tetragonal Na₄TlI₅ (sodium thallium iodide) [I4/m] by r2SCAN+rVV10 -> average volume per atom 35.0 Å^3/atom